Simulation summary

trigonal Ni2Al3 in P-3m1, Fe atom occupying a Ni lattice site (Fe_{Ni}) by PBEsol on r²SCAN geometries -> magnetic moment of Fe 0 μB
hexagonal V2AlC in P6_3/mmc, Fe diffusing interstitially by r2SCAN meta-GGA -> magnetic moment of Fe (in the lowest state) 1.96 μB, relaxation volume (in the lowest state) 12.9 Å³, shortest Fe-Al distance (in the lowest state) 2.17 Å, shortest Fe-V distance (in the lowest state) 2.45 Å